(110) ordered Hf0.5Ti0.5GeSi surface in #22, 4.3 Å film by PET-OMat-S (machine-learned potential) → surface energy 1.07 J/m²
(0001) ordered W0.25Mo0.75 surface in #166, 3.7 Å film by r²SCAN (remark: doubtful: it includes the strain energy of another functional's geometry) → surface energy 3.31 J/m²
HfTiSi4 in F222, (110) surface, 8.5 Å film by GGA-PBEsol (remark: doubtful: it includes the strain energy of another functional's geometry) → surface energy 2.39 J/m²
(110) B2 rhodium aluminide surface, 8.5 Å film by PET-MAD-S 1.6 (machine-learned potential) → surface energy 2.08 J/m²